Computed values

Formula & Space group & Method & Result \\
\hline
Sn₂Pd₃Sb & #63 & DFT (r2SCAN) & states at Fermi level with spin-orbit coupling 0.47 per eV per atom \\
Bi₄Ba₂Sb & #139 & r2SCAN+rVV10 & states at Fermi level with spin-orbit coupling 0.62 per eV per atom \\
Au₄Mg & #74 & DFT (r2SCAN) & states at Fermi level with spin-orbit coupling 0.29 per eV per atom \\
TcTl₂OF₅ & #42 & r2SCAN+rVV10 & states at Fermi level with spin-orbit coupling 0.04 per eV per atom \\
RhTaZr₂ & #123 & DFT (r2SCAN) & states at Fermi level with spin-orbit coupling 0.75 per eV per atom; cohesive energy with spin-orbit coupling 6.38 eV/atom \\
SnAg₃Sr₂ & #26 & DFT (r2SCAN) & states at Fermi level with spin-orbit coupling 0.61 per eV per atom \\
LaAuGa5 & P4/mmm & DFT (r2SCAN) & states at Fermi level with spin-orbit coupling 0.38 per eV per atom \\
HfTaNb2C4 & P2/m & DFT (r2SCAN) & states at Fermi level with spin-orbit coupling 0.33 per eV per atom; cohesive energy with spin-orbit coupling 7.86 eV/atom \\